With ωB97X-D3(BJ), we obtain for the gas-phase insertion ScCp2Cl + SiF2 → Sc(SiClF2)Cp2 (remark: the bond is only partly broken in the product) an internuclear distance R(Sc-Cl) of the ruptured bond in the reaction product of 2.64 angstrom, a Mayer bond order of the broken Sc-Cl bond in the product of 0.48, a length of the newly formed Sc–Si bond in the product of 2.62 angstrom, a Mayer bond order between the newly bonded Sc and Si atoms in the product of 0.77, a length of the newly formed Si–Cl bond in the product of 2.25 angstrom and a Mayer bond order between the newly bonded Si and Cl atoms in the product of 0.71.

Calculations on an ordered monolayer of the alcohol C10H5F17O (R-OH → RO* + H*, R = 1H,1H,2H,2H-perfluorodecyl, H* on a surface anion) on uncoated wurtzite-phase ZnO (10-10) (2.39 molecules per square nanometre, with 2 in the computational cell) with rev-vdW-DF2 (remark: this kind of calculation missed its lab check; protons moved, so the layer isn't quite the equation's product) yield a monolayer thickness d between the uppermost atoms of the uncoated substrate and of the molecules, neglecting H of 10.3 angstrom.

With TASK, we obtain for an As vacancy near the interface of HfO2 on GaAs(110) (0.9 Å into the GaAs from interface 1, the upper (110) face of GaAs against HfO2, at a site bonded to 3 Ga + 1 Hf) (remark: one site in one model; shallow levels aren't counted; includes a wider rearrangement of the stack; the defect moves or rebonds away from this site) a preferred charge state in the p-type limit (Fermi level at the GaAs VBM) of 1 e and a charge state with the lowest formation energy for EF at the CBM of GaAs of -3 e.

Calculations on Ge3N4 (germanium nitride) in P63/m (isostructural with β-Si3N4, [0001] tensile strain under uniaxial stress conditions) with r2SCAN yield a d_min(Ge–N) at peak stress (neighbor pairs of the unstrained lattice) of 1.82 angstrom and a max. Ge-N interatomic distance at max. stress (zero-strain neighbor list) of 2.03 angstrom.